Crystal  Space group  Functional  Density [g/cm³]  Energy above competing phases [meV/atom]  Cohesive energy [eV/atom]  States at Fermi level [per eV per atom]
Ge4Te5  P-3m1  r²SCAN+rVV10  6.14  24  3.23  0.35
V$_{3}$Ru$_{5}$CuGe  R$\bar{3}$m  DFT (r2SCAN)  10.01  -15  5.67  0.19